Calculations on tetragonal intermetallic Lu5Pt9ZnSn4 (space group I-4) with r2SCAN meta-GGA yield an energy of formation of -0.98 eV/atom.

Calculations on tetragonal silver osmium oxide Ag2OsO6 (space group P42/mnm) with DFT (PBEsol) yield an energy of formation of -0.46 eV/atom.